rev-vdW-DF2 run on a parallel bilayer of CdBr2 in AbC BcA stacking, sites lettered from the bottom, anions in capitals (remark: not checked against measurements) finished: interlayer shear mode of rigid layers = 12.3 cm-1, interlayer breathing mode of rigid layers = 25.4 cm-1